## OH-terminated amorphous HfO₂ (6.7 OH nm⁻²), reaction O-H* + HfCpCl3 → O-Hf(C5H5)Cl2* + HCl (HfCpCl3 = trichloro(cyclopentadienyl)hafnium) at a full inhibitor layer of acetic acid (bound by AcOH + OH* → C2H3O2* + H2O; 6.7 per nm²), less one molecule per cell,, A = 1.19 nm² per cell
r2SCAN+rVV10 results
remark: not checked against measurements; a surface atom is drawn up, over an unknown barrier; one patch of a glass that a learned potential made
reaction energy from the separated reactants to the adsorbed products: 0.72 eV
E(separated products) − E(separated reactants): 1.09 eV

## methylated a-SiO₂ representing SiOCH, with surface densities of 2.8 nm⁻² for Si-CH₃ and 1.4 nm⁻² for OH, reaction O-H* + Cu(dmap)2 → O-Cu(dmap)* + Hdmap (Cu(dmap)2 = bis(1-dimethylamino-2-propoxo)copper), A = 1.45 nm² per cell
r2SCAN+rVV10 results
remark: not checked against measurements; one patch of a glass that a learned potential made; the slab may have a lower form
reaction energy from the separated reactants to the adsorbed products: -1.12 eV
E(separated products) − E(separated reactants): 0.06 eV
by-product desorption energy: 1.18 eV

## bare (100) face of TiN, reaction C4H7O2* → C3H7* + CO2 at a full inhibitor layer of butanoic acid (bound by nPrCOOH → C4H7O2* + ½ H2; 5.6 per nm²), A = 1.78 nm² per cell
rev-vdW-DF2//r2SCAN+rVV10 results
remark: r2SCAN+rVV10 missed its lab check on layers' densities and losses
ΔE_rxn (adsorbed products): 2.47 eV
reaction energy to the separated products: 2.70 eV
by-product desorption energy: 0.23 eV